Compound  Symmetry  Method  Energy of formation [eV/atom]
monoclinic UY2Rb2S6  C2/m, No. 12  r2SCAN+rVV10  -2.07
orthorhombic MnNaBr3  Ama2, No. 40  r2SCAN+U+rVV10  -1.40
CaNiVO(PO4)2  Pnma  r2SCAN+U  -2.60
monoclinic UK2Br2Cl4  C2/m, No. 12  r2SCAN+U  -2.08